Computed values

Calculations on a near-interface O vacancy with 2 N substituted for 2 O beside it, for amorphous La$_2$O$_3$ on amorphous SiO$_2$ (1.8 Å from interface 1 on the amorphous La$_2$O$_3$ side) with HISS (remark: one site in one model; involves a charge at which two N have bonded as N2 or its anion; the defect moves or rebonds away from this site; includes a wider rearrangement of the stack; an unsure charge correction; the same calculation in HSE06 missed its lab check) yield a +6/+5 CTL referenced to the VBM of amorphous La$_2$O$_3$ of 2.51 eV, a +5/+4 CTL referenced to the VBM of amorphous La$_2$O$_3$ of 3.03 eV, a +4/+2 CTL referenced to the VBM of amorphous La$_2$O$_3$ of 3.25 eV and a +2/0 CTL referenced to the VBM of amorphous La$_2$O$_3$ of 4.03 eV.
Calculations on the elementary step CH$_3$CHC* → CH$_2$CHC* + H* on D0₂₃-type ZrAl$_3$(110) with Al termination with harmonic transition-state theory on optB88-vdW//rev-vdW-DF2 (remark: the same calculation in rev-vdW-DF2 missed its lab check on barriers) yield a decadic logarithm of the forward rate coefficient in s⁻¹ at 200 °C of 1.1, a decadic logarithm of the forward rate coefficient in s⁻¹ at 300 °C of 3.2, a decadic logarithm of the forward rate coefficient in s⁻¹ at 400 °C of 4.6 and a log₁₀(k_−1/s⁻¹), reverse step, per site with θ = 1 for each reacting adsorbate, T = 300 °C of 3.5.
With r²SCAN, we obtain for interstitial H in amorphous In-Mg oxide (In:Mg = 5:1) (145-atom sample no. 5) (remark: a learned potential made the glass; not checked against measurements; the RPA puts such levels lower in energy; the trap may ionise in a larger cell) a (+1/-1) charge transition level below the conduction band minimum, between the most stable site of each charge state of -1.13 eV.
Calculations on the gas-phase reaction CuMe → Cu + Me with CCSD(T)//PBE0-D3(BJ) (remark: the program warned about an electronic state) yield a reaction enthalpy for bond cleavage at 298 K of 246.7 kJ/mol.
Calculations on Ga on Hf's site next to La on Zr's site in HfZrO4 [Pc] (polar orthorhombic phase, Hf and Zr in alternate (001) planes, charge -2) with r²SCAN (remark: such values missed their lab check) yield an O 1s binding energy shift relative to defect-free bulk in the initial-state approximation (single atom 3.2 Å from the defect centre) of -0.58 eV, an O 1s binding energy shift relative to defect-free bulk in the initial-state approximation (single atom 3.3 Å from the defect centre) of -0.83 eV, an O 1s binding energy shift relative to defect-free bulk in the initial-state approximation (single atom 3.4 Å from the defect centre) of -0.01 eV, an O 1s binding energy shift relative to defect-free bulk in the initial-state approximation (single atom 3.5 Å from the defect centre) of -0.50 eV, an O 1s binding energy shift relative to defect-free bulk in the initial-state approximation (single atom 3.6 Å from the defect centre) of -0.16 eV and an O 1s binding energy shift relative to defect-free bulk in the initial-state approximation (single atom 3.8 Å from the defect centre) of -0.48 eV.
Calculations on the gas-phase ion-pair formation e⁻ + ReO2(NMe2) → ReO2⁻ + NMe2⁺ (rearranged) + e⁻ with CCSD(T)//ωB97X-D3(BJ) (remark: not checked against measurements; some of this molecule's thresholds have a large triples correction) yield a thermochemical reaction threshold ΔE(0 K) of 7.81 eV.
With CCSD(T)//ωB97X-D3(BJ), we obtain for the gas-phase ion-pair formation e⁻ + BH(NMe2) → BH⁻ + NMe2⁺ (rearranged) + e⁻ (remark: not checked against measurements) a thermochemical reaction threshold ΔE(0 K) of 10.18 eV.
With r2SCAN+rVV10//rev-vdW-DF2, we obtain for the surface reaction CH$_2$CHNH$_2$_ads → CHCHNH$_2$_ads + H_ads on CoSi$_2$(110), Co/Si termination (remark: not checked against measurements) a ΔE$_{rxn}$ (species adsorbed separately) of -0.12 eV.